crystal & functional & d_min(C–Si), adsorbate C to surface Si [angstrom] & max. C-C bond length (adsorbate) [angstrom] & longest intra-adsorbate C-N bond length [angstrom] \\
\hline
CH3C(CH3)NCCH2 adsorbed on Ni/Si-terminated NiSi(010) (axes b < a < c) & rev-vdW-DF2 & 1.94 & 1.54 & 1.47 \\